face-centered cubic Cu by DFT-PBE → elastic stiffness coefficient c$_{44}$ 81.03 GPa [experiment: C44 = 75.3 GPa (fcc, single crystal, 298 K)]
Pb3SnTi2O9 (space group P4mm) by SevenNet-l3i5 (machine-learned potential) → elastic stiffness coefficient c$_{44}$ 4.34 GPa, Poisson's ratio (Voigt–Reuss–Hill average) 0.363, longitudinal sound velocity v$_l$ (polycrystalline) 3.507 km s⁻¹, S-wave velocity of the polycrystalline material 1.627 km s⁻¹, Debye temperature derived from elastic moduli 223.6 K